DFT results

PbHgSeTe (No. 186)
functional: DFT-HSE06
theoretical energy gap: 0.9 eV